Computed values

DFT (PBEsol) run on Mn₃Co₂Ni₇ intermetallic in Pmmm finished: distance from manganese to the furthest atom in its first coordination sphere = 2.491 Å
DFT (r2SCAN) run on orthorhombic MnAl₆ finished: distance from manganese to the furthest atom in its first coordination sphere = 2.612 Å
DFT (r2SCAN) run on Mn3B4 in Immm, at 16 GPa finished: distance from manganese to the furthest atom in its first coordination sphere = 2.315 Å, ΔV/V_0 = -5.944 %
DFT (PBEsol) run on Mn3Pt4Ni4 in Immm (remark: not the ground state) finished: distance from manganese to the furthest atom in its first coordination sphere = 2.782 Å
DFT (PBEsol) run on Mn₂Ir₅Rh₅ intermetallic in Pmmm finished: distance from manganese to the furthest atom in its first coordination sphere = 2.675 Å
DFT (PBEsol) run on HfMnCoPt intermetallic in Pmmm, +1% biaxial strain in the (001) plane finished: distance from manganese to the furthest atom in its first coordination sphere = 2.796 Å, strain along the (001) plane normal = -1.109 %